According to transition-state theory on rev-vdW-DF2//r2SCAN+rVV10, the reaction O-H* + BEt3 → O-BEt2* + C2H6 (first ligand exchange) on α-cristobalite SiO2(101) slab with 4.9 single Si–OH groups per square nanometer of surface (in-plane supercell area of 1.63 nm²) (remark: r2SCAN+rVV10 missed its lab check on barriers) has a log10 of the rate constant of crossing the barrier in s⁻¹ (from the adsorbed state, 100 °C) of 0.9, a log10 of the rate constant of crossing the barrier in s⁻¹ (from the adsorbed state, 200 °C) of 3.2, a log10 of the rate constant of crossing the barrier in s⁻¹ (from the adsorbed state, 300 °C) of 4.7 and a log10 of the rate constant of crossing the barrier in s⁻¹ (from the adsorbed state, 400 °C) of 5.8.
At the transition-state theory on HSE06-D3(BJ)//r2SCAN+rVV10 level, the reaction N-H* + Y(MeCp)3 → N-Y(MeCp)2* + MeCpH (first ligand exchange) on β-Si3N4(0001) with 6.0 NH2 and 6.0 NH per nm² (1.50 nm² cell) (remark: r2SCAN+rVV10 missed its lab check on barriers) shows a log10 of the rate constant of crossing the barrier in s⁻¹ (from the adsorbed state, 100 °C) of -11.0, a log10 of the rate constant of crossing the barrier in s⁻¹ (from the adsorbed state, 200 °C) of -6.1, a log10 of the rate constant of crossing the barrier in s⁻¹ (from the adsorbed state, 300 °C) of -2.9 and a log10 of the rate constant of crossing the barrier in s⁻¹ (from the adsorbed state, 400 °C) of -0.6.
At the transition-state theory on rev-vdW-DF2//r2SCAN+rVV10 level, the reaction O-H* + O-SiH2(NEt2)* → (O)2SiH2* + HNEt2 (later ligand exchange; following O-H* + SiH2(NEt2)2 → O-SiH2(NEt2)* + HNEt2; the grafted Si is bonded to one O of the surface) on Si(100)-(2×1), with one OH and one H on each dimer, and every OH on the same side of the row (1.18 nm² cell) (remark: r2SCAN+rVV10 missed its lab check on barriers; may be largely strain) shows a log10 of the rate constant of crossing the barrier in s⁻¹ (100 °C) of 1.9, a log10 of the rate constant of crossing the barrier in s⁻¹ (200 °C) of 4.1, a log10 of the rate constant of crossing the barrier in s⁻¹ (300 °C) of 5.6 and a log10 of the rate constant of crossing the barrier in s⁻¹ (400 °C) of 6.6.
According to transition-state theory on HSE06-D3(BJ)//r2SCAN+rVV10 with a ωB97M-V cluster correction, the reaction CH3* + H* → CH2* + H2(g) (elimination from an adsorbed fragment; the group's H leaves with the other site's H) at two neighbouring atoms of a step's edge (C-CH3 and C-H) on otherwise H-covered 4H-SiC(0001) with bilayer steps (2.62 nm² cell) (remark: not checked against measurements; a lower path may exist; the saddle may be that of another motion) has a log10 of the rate constant of crossing the barrier in s⁻¹ (1100 °C) of -0.3, a log10 of the rate constant of crossing the barrier in s⁻¹ (1350 °C) of 2.2 and a log10 of the rate constant of crossing the barrier in s⁻¹ (1600 °C) of 4.1.
According to transition-state theory on ωB97M-V//r2SCAN+rVV10, the reaction Ga(CH3)2* → GaCH3* + CH3* (decomposition of an adsorbed fragment; the group's CH3 moves to a surface In atom that is bonded to its site, and its Ga atom bonds to a surface As atom that is two bonds from its site) at two bonded surface atoms (In-CH3 and As-Ga(CH3)2) on otherwise bare InAs(110) (A = 1.57 nm² per surface cell) (remark: r2SCAN+rVV10 missed its lab check on barriers) has a log10 of the rate constant of crossing the barrier in s⁻¹ (400 °C) of 4.1, a log10 of the rate constant of crossing the barrier in s⁻¹ (550 °C) of 5.7 and a log10 of the rate constant of crossing the barrier in s⁻¹ (700 °C) of 6.8.
At the transition-state theory on rev-vdW-DF2//r2SCAN+rVV10 level, the reaction Ge2H6(g) → Ge2H5* + H* (dissociative adsorption) at neighbouring atoms of two dimers in one row (bare Ge and bare Ge) on clean Si(001)-2×1 (2.36 nm² cell) (remark: r2SCAN+rVV10 missed its lab check on barriers) shows a log10 of the rate constant of crossing the barrier in s⁻¹ (from the adsorbed state, 800 °C) of 9.5 and a log10 of the rate constant of crossing the barrier in s⁻¹ (from the adsorbed state, 1000 °C) of 9.8.
According to transition-state theory on r2SCAN+rVV10, the reaction PH3(g) → PH2* + H* (dissociative adsorption; PH2 goes to the In rest atom and H to the In adatom) at an adatom and the nearest rest atom (bare In and bare In) on clean InN(0001)-(2×2) surface with In adatoms (A = 1.30 nm² per surface cell) (remark: this method missed its lab check on barriers; its electronic state is in doubt; the surface has already gained unpaired spins) has a log10 of the rate constant of crossing the barrier in s⁻¹ (from the adsorbed state, 400 °C) of 8.0, a log10 of the rate constant of crossing the barrier in s⁻¹ (from the adsorbed state, 550 °C) of 8.9 and a log10 of the rate constant of crossing the barrier in s⁻¹ (from the adsorbed state, 700 °C) of 9.5.
At the transition-state theory on HSE06-D3(BJ)//r2SCAN+rVV10 level, the reaction AlCl3(g) → AlCl2* + Cl* (dissociative adsorption; the two halves go to the two atoms of one dimer) at whichever two nearby dimer atoms give the lowest path (bare Ge and bare Ge) on 2×1-reconstructed clean Ge(001) (A = 2.56 nm² per surface cell) (remark: r2SCAN+rVV10 missed its lab check on barriers; the saddle may be that of another motion) shows a log10 of the rate constant of crossing the barrier in s⁻¹ (from the adsorbed state, 300 °C) of 8.3, a log10 of the rate constant of crossing the barrier in s⁻¹ (from the adsorbed state, 400 °C) of 9.0 and a log10 of the rate constant of crossing the barrier in s⁻¹ (from the adsorbed state, 500 °C) of 9.5.
According to transition-state theory on HSE06-D3(BJ)//r2SCAN+rVV10, the reaction O-WCl4* + H2O → O-WCl3(OH)* + HCl (co-reactant's ligand exchange; following O-H* + WCl5 → O-WCl4* + HCl; the grafted W is bonded to one O and one OH of the surface) on a-InGaZnO4 surface, OH coverage 6.9 nm⁻² (A = 1.16 nm² per surface cell) (remark: r2SCAN+rVV10 missed its lab check on barriers; a higher saddle may lie on the way; a lower path may exist; its electronic state is in doubt; one patch of a glass that a learned potential made; the barrier may be largely the molecule's release from another site; the products lie above the transition state; the reference surface relaxed to a lower form; the starting fragment isn't quite the equation's) has a log10 of the rate constant of crossing the barrier in s⁻¹ (from the adsorbed state, 400 °C) of 3.1.
According to transition-state theory on r2SCAN+rVV10, the etch step PF3(g) → F (on 1 Al) + PF2 (on 1 O) (PF3 breaking its P-F bond) on amorphous-phase Al2O3 with a clean, unfunctionalized surface (simulation cell of 1.11 nm²) (remark: not checked against measurements; one patch of a glass that a learned potential made) has a log10 of the rate constant of crossing the barrier in s⁻¹ (from the adsorbed state, 25 °C) of 11.4, a log10 of the rate constant of crossing the barrier in s⁻¹ (from the adsorbed state, 250 °C) of 11.9 and a log10 of the rate constant of crossing the barrier in s⁻¹ (from the adsorbed state, 600 °C) of 12.2.
According to transition-state theory on RPBE//r2SCAN+rVV10, the reaction O-H* + O-TiCl3* → (O)2TiCl2* + HCl (later ligand exchange; following O-H* + TiCl4 → O-TiCl3* + HCl; the grafted Ti is bonded to two O and one OH of the surface) on a-Ta2O5 surface, OH coverage 4.7 nm⁻² (A = 1.27 nm² per surface cell) (remark: r2SCAN+rVV10 missed its lab check on barriers; may be largely strain; one patch of a glass that a learned potential made) has a log10 of the rate constant of crossing the barrier in s⁻¹ (100 °C) of 7.5, a log10 of the rate constant of crossing the barrier in s⁻¹ (200 °C) of 8.5, a log10 of the rate constant of crossing the barrier in s⁻¹ (300 °C) of 9.2 and a log10 of the rate constant of crossing the barrier in s⁻¹ (400 °C) of 9.7.
At the transition-state theory on rev-vdW-DF2//r2SCAN+rVV10 level, the etch step *ReO2 + *O → ReO3(g) (the Re is an adatom, and takes O from the terrace) on Re(0001) bearing 3.8 terrace O per nm² (surface area of 1.05 nm² per cell) (remark: not checked against measurements; a higher saddle may lie on the way; the products lie above the transition state) shows a log10 of the rate constant of crossing the barrier in s⁻¹ (25 °C) of -3.7, a log10 of the rate constant of crossing the barrier in s⁻¹ (250 °C) of 3.6 and a log10 of the rate constant of crossing the barrier in s⁻¹ (600 °C) of 7.4.
At the transition-state theory on ωB97M-V//r2SCAN+rVV10 level, the reaction OH* + H2O2 → OOH* + H2O (surface group's replacement) on OH-terminated anatase TiO2(001) with 4.7 terminal OH groups per nm² (A = 1.28 nm² per surface cell) (remark: not checked against measurements; a higher saddle may lie on the way; the products lie above the transition state) shows a log10 of the rate constant of crossing the barrier in s⁻¹ (from the adsorbed state, 300 °C) of 7.8 and a log10 of the rate constant of crossing the barrier in s⁻¹ (from the adsorbed state, 400 °C) of 8.6.